DFT results

* AuAlSe2O8 [C2/m]: rMS-RPBEl calculated band-gap energy 1.85 eV
* CdHg2Zn2Se5 [R3m]: GGA-PBEsol calculated band-gap energy 0.00 eV